Formula & Space group & Theory & Result \\
\hline
ScVRh4Ga2 & P4/mmm & DFT-r2SCAN & V$_{zz}$(Sc) -0.08 ×10²¹ V/m²; asymmetry parameter of the electric field gradient at Sc 0.00; magnitude of e²qQ/h at the Sc site 0.418 MHz; highest pure quadrupole resonance frequency of scandium 0.090 MHz; V$_{zz}$(V) -6.22 ×10²¹ V/m²; asymmetry parameter of the electric field gradient at V 0.00 \\
Rb2Tl3InCl6 & C2/m & r2SCAN+rVV10 & V$_{zz}$(Rb) -0.34 ×10²¹ V/m²; asymmetry parameter of the electric field gradient at Rb 0.33; magnitude of e²qQ/h at the Rb site 1.11 MHz; highest pure quadrupole resonance frequency of rubidium 0.566 MHz; V$_{zz}$(In) -0.80 ×10²¹ V/m²; asymmetry parameter of the electric field gradient at In 0.21 \\
CaRhAsF & P4/nmm & DFT-r2SCAN & V$_{zz}$(Ca) 0.43 ×10²¹ V/m²; asymmetry parameter of the electric field gradient at Ca 0.00; magnitude of e²qQ/h at the Ca site 0.420 MHz; highest pure quadrupole resonance frequency of calcium 0.090 MHz; V$_{zz}$(Rh) 2.85 ×10²¹ V/m²; asymmetry parameter of the electric field gradient at Rh 0.00 \\
Cs$_{4}$LaCe$_{3}$Se$_{8}$ & R-3m & r2SCAN+rVV10 & V$_{zz}$(La) 4.87 ×10²¹ V/m²; asymmetry parameter of the electric field gradient at La 0.00; magnitude of e²qQ/h at the La site 24.3 MHz; highest pure quadrupole resonance frequency of lanthanum 5.20 MHz \\
HfZrCu & Cmcm & DFT-r2SCAN & V$_{zz}$(Hf) 1.43 ×10²¹ V/m²; asymmetry parameter of the electric field gradient at Hf 0.99; magnitude of e²qQ/h at the Hf site 116 MHz; highest pure quadrupole resonance frequency of hafnium 22.3 MHz; V$_{zz}$(Zr) -0.83 ×10²¹ V/m²; asymmetry parameter of the electric field gradient at Zr 0.81 \\
CrIrBr$_{6}$ & C2 & r2SCAN+U+rVV10 & V$_{zz}$(Cr) 0.55 ×10²¹ V/m²; asymmetry parameter of the electric field gradient at Cr 0.05; magnitude of e²qQ/h at the Cr site 1.98 MHz; highest pure quadrupole resonance frequency of chromium 0.990 MHz \\
Ga$_{3}$Se$_{4}$ & P-43m & r2SCAN+rVV10 & V$_{zz}$(Ga) 0.16 ×10²¹ V/m²; asymmetry parameter of the electric field gradient at Ga 0.00; magnitude of e²qQ/h at the Ga site 0.671 MHz; highest pure quadrupole resonance frequency of gallium 0.336 MHz; V$_{zz}$(Se) -22.1 ×10²¹ V/m²; asymmetry parameter of the electric field gradient at Se 0.00 \\
GdOsB$_{4}$ & Pbam & DFT-r2SCAN & V$_{zz}$(Gd) 7.25 ×10²¹ V/m²; asymmetry parameter of the electric field gradient at Gd 0.29; magnitude of e²qQ/h at the Gd site 223 MHz; highest pure quadrupole resonance frequency of gadolinium 113 MHz \\
ScRuZn & Imma & DFT-r2SCAN & V$_{zz}$(Sc) -1.29 ×10²¹ V/m²; asymmetry parameter of the electric field gradient at Sc 0.36; magnitude of e²qQ/h at the Sc site 6.84 MHz; highest pure quadrupole resonance frequency of scandium 1.45 MHz; V$_{zz}$(Ru) -6.49 ×10²¹ V/m²; asymmetry parameter of the electric field gradient at Ru 0.10 \\
Fe2GaAl & I4/mmm & DFT-r2SCAN & V$_{zz}$(Al) 0.75 ×10²¹ V/m²; asymmetry parameter of the electric field gradient at Al 0.00; magnitude of e²qQ/h at the Al site 2.67 MHz; highest pure quadrupole resonance frequency of aluminum 0.800 MHz \\
KAg2(SeO3)2 & P-1 & DFT-r2SCAN & V$_{zz}$(K) -3.09 ×10²¹ V/m²; asymmetry parameter of the electric field gradient at K 0.93; magnitude of e²qQ/h at the K site 4.51 MHz; highest pure quadrupole resonance frequency of potassium 2.56 MHz; V$_{zz}$(Ag) -3.86 ×10²¹ V/m²; asymmetry parameter of the electric field gradient at Ag 0.64 \\
Eu3Cu2Zn2P4 & P-3m1 & DFT-r2SCAN & V$_{zz}$(Cu) 9.21 ×10²¹ V/m²; asymmetry parameter of the electric field gradient at Cu 0.00; magnitude of e²qQ/h at the Cu site 49.0 MHz; highest pure quadrupole resonance frequency of copper 24.5 MHz; V$_{zz}$(Zn) 1.21 ×10²¹ V/m²; asymmetry parameter of the electric field gradient at Zn 0.00 \\
CaAg$_{2}$Al$_{3}$ & P6/mmm & DFT-r2SCAN & V$_{zz}$(Ca) 1.47 ×10²¹ V/m²; asymmetry parameter of the electric field gradient at Ca 0.00; magnitude of e²qQ/h at the Ca site 1.45 MHz; highest pure quadrupole resonance frequency of calcium 0.310 MHz; V$_{zz}$(Ag) -4.10 ×10²¹ V/m²; asymmetry parameter of the electric field gradient at Ag 0.00 \\
CsCl3 & Pnma & r2SCAN+rVV10 & V$_{zz}$(Cs) 3.39 ×10²¹ V/m²; asymmetry parameter of the electric field gradient at Cs 0.49; magnitude of e²qQ/h at the Cs site 0.281 MHz; highest pure quadrupole resonance frequency of cesium 0.059 MHz \\
Rb$_{4}$TlCl$_{5}$ & I4/m & r2SCAN+rVV10 & V$_{zz}$(Rb) 0.47 ×10²¹ V/m²; asymmetry parameter of the electric field gradient at Rb 0.23; magnitude of e²qQ/h at the Rb site 1.50 MHz; highest pure quadrupole resonance frequency of rubidium 0.758 MHz; V$_{zz}$(Tl) 1.21 ×10²¹ V/m²; asymmetry parameter of the electric field gradient at Tl 0.00 \\
SrPt2GaSn & P21/m & DFT-r2SCAN & V$_{zz}$(Sr) -2.87 ×10²¹ V/m²; asymmetry parameter of the electric field gradient at Sr 0.57; magnitude of e²qQ/h at the Sr site 21.1 MHz; highest pure quadrupole resonance frequency of strontium 3.43 MHz; V$_{zz}$(Ga) 3.42 ×10²¹ V/m²; asymmetry parameter of the electric field gradient at Ga 0.01 \\
Gd$_{3}$Mg$_{3}$InGa$_{2}$ & P-62m & DFT-r2SCAN & V$_{zz}$(Ga) -4.01 ×10²¹ V/m²; asymmetry parameter of the electric field gradient at Ga 0.07; magnitude of e²qQ/h at the Ga site 16.6 MHz; highest pure quadrupole resonance frequency of gallium 8.30 MHz \\
Hf$_{4}$NbZn$_{5}$ & P4/mmm & DFT-r2SCAN & V$_{zz}$(Nb) -0.76 ×10²¹ V/m²; asymmetry parameter of the electric field gradient at Nb 0.00; magnitude of e²qQ/h at the Nb site 5.87 MHz; highest pure quadrupole resonance frequency of niobium 0.978 MHz \\
La2TiP2N6 & R-3m & DFT-r2SCAN & V$_{zz}$(La) 14.1 ×10²¹ V/m²; asymmetry parameter of the electric field gradient at La 0.00; magnitude of e²qQ/h at the La site 70.1 MHz; highest pure quadrupole resonance frequency of lanthanum 15.0 MHz; V$_{zz}$(Ti) 0.117 ×10²¹ V/m²; asymmetry parameter of the electric field gradient at Ti 0.00 \\
In$_{3}$Sn$_{4}$Bi & Pmn2$_{1}$ & DFT-r2SCAN & V$_{zz}$(Bi) 12.0 ×10²¹ V/m²; asymmetry parameter of the electric field gradient at Bi 0.35; magnitude of e²qQ/h at the Bi site 123 MHz; highest pure quadrupole resonance frequency of bismuth 20.3 MHz \\
Hg$_{3}$AsSe$_{4}$I & P6$_{3}$mc & r2SCAN+rVV10 & V$_{zz}$(As) -14.2 ×10²¹ V/m²; asymmetry parameter of the electric field gradient at As 0.00; magnitude of e²qQ/h at the As site 107 MHz; highest pure quadrupole resonance frequency of arsenic 53.4 MHz; V$_{zz}$(I) 5.33 ×10²¹ V/m²; asymmetry parameter of the electric field gradient at I 0.00 \\
ordered YAs$_{0.5}$P$_{0.5}$ & R-3m & DFT-r2SCAN & V$_{zz}$(Y) 0.01 ×10²¹ V/m²; V$_{zz}$(As) 0.37 ×10²¹ V/m²; asymmetry parameter of the electric field gradient at As 0.00; magnitude of e²qQ/h at the As site 2.75 MHz; highest pure quadrupole resonance frequency of arsenic 1.38 MHz; V$_{zz}$(P) -0.19 ×10²¹ V/m² \\
Au$_{6}$Zn$_{2}$Al & C2/m & DFT-r2SCAN & V$_{zz}$(Zn) 2.25 ×10²¹ V/m²; asymmetry parameter of the electric field gradient at Zn 0.90; magnitude of e²qQ/h at the Zn site 6.63 MHz; highest pure quadrupole resonance frequency of zinc 1.78 MHz; V$_{zz}$(Al) -1.25 ×10²¹ V/m²; asymmetry parameter of the electric field gradient at Al 0.45 \\
Cs$_{3}$Na$_{2}$SnP$_{3}$ & Cmce & r2SCAN+rVV10 & V$_{zz}$(Sn) -7.38 ×10²¹ V/m²; asymmetry parameter of the electric field gradient at Sn 0.94 \\